crystal & symmetry & case & theory & remark & result \\
\hline
cubic perovskite CsSnBr3 & - & - & PET-MAD-S 1.6 (machine-learned potential) & - & formation energy per atom -1.48 eV/atom \\
SnSeTe & - & sheet, two layers, parallel, Te over Te & DFT (LDA) & doubtful & work function Φ 5.37 eV \\
In2PSb & P-4m2 & - & DFT-PBEsol & - & mass density 5.329 g/cc; mean distance to the closest neighbouring atom 2.642 Å; lattice constant a 4.379 Å; unit-cell parameter c 6.215 Å; average distance from Sb to its 4 nearest neighbors 2.778 Å \\
Mn6AgZnN2 & P4/mmm & - & DFT-r2SCAN & - & magnetic moment 2.01 μ_B/atom \\
PtSe2 & - & sheet, two layers, turned 180°, Se over a deeper Se & DFT-PBE & doubtful & ionization potential (IP) 4.83 eV \\
cadmium fluoride (CdF2) & - & sheet, two layers, turned 180°, F over F & HSEsol & - & ionization potential (IP) 10.41 eV \\
iridium oxide (IrO2) & - & sheet, two layers, turned 180°, O over a deeper O & r2SCAN+rVV10 & - & density of states within about 0.2 eV of the Fermi energy 0.840 states/eV per atom \\
WSSe & - & sheet, two layers, parallel, Se over W & r2SCAN+rVV10 & - & computed direct band gap 1.221 eV \\
hexagonal nickel silicide (Ni7Si4) & No. 187 & - & DFT-PBE & - & mass density 6.824 g/cc; mean distance to the closest neighbouring atom 2.317 Å; lattice constant a 3.863 Å; unit-cell parameter c 9.853 Å; average distance from Si to its 8 nearest neighbors 2.443 Å \\
Al4SbAsBi2 & P-4m2 & 2 + 2 superlattice & DFT-PBEsol & - & atomic volume 28.8 Å3/atom \\
HfSeTe & - & sheet & MACE-MPA-0 (machine-learned potential) & doubtful: it includes the strain energy of another functional's geometry & formation energy per atom -1.10 eV/atom \\
orthorhombic titanium tungsten oxide (TiWO4) & No. 65 & 1 + 1 superlattice & SevenNet-0 (machine-learned potential) & doubtful: it relaxed to a cell whose proportions differ from the given one's by over 8% & compression modulus 214 GPa \\